Si: silicon with 1 B and 1 C added, in charge state +1, structure f1f8c9
functional: PBEsol
ΔE vs. initial structure: -0.15 eV